DFT results

| formula | system | theory | remark | H − H(separated reactants) at 298 K [kJ/mol] |
|---|---|---|---|---|
| reactant complex in the gas-phase reaction of MoO2Br2 with HOSiH2OSiH2OH to give MoO(OSiH2OSiH2OH)(OH)Br2 | singlet; path: proton relay through the neighboring OH; second reactant: a molecular model of a pair of neighbouring silanols; surface modeled: silica | PBE0-D3(BJ)//ωB97X-D3(BJ) | not checked against measurements | -45.1 |
| initial complex formed between ScBr3 and HCl in the gas phase before protolytic cleavage to ScBr2Cl and HBr | calculated as a singlet | ωB97M-V//ωB97X-D3(BJ) | not checked against measurements | -58.4 |
| reactant complex of the gas-phase reaction HfCp2Cl2 + HOSiH2OSiH2OH → Hf(OSiH2OSiH2OH)CpCl2 + CpH | singlet; second reactant: a molecular model of a pair of neighbouring silanols; surface modeled: silica | PW6B95-D3(BJ)//ωB97X-D3(BJ) | not checked against measurements | -48.2 |
| intermediate complex in the ligand exchange MoO2Br2 + BH3 → MoH(O)2Br + BH2Br in the gas phase | singlet, whose only reacting bonds are the old Mo-Br and the new Mo-H, off the path | PW6B95-D3(BJ)//ωB97X-D3(BJ) | not checked against measurements | -82.0 |